compound & space group & system & theory & result \\
\hline
Ti$_2$Mo$_2$Ru(110) & #139 & 8.7 Å thick film & HSE06 & density of states within about 0.2 eV of the Fermi level 0.499 states/eV per atom \\
Ta5W & Cmmm & (010) surface, 20.8 Å film & PBEsol & work function 4.85 eV \\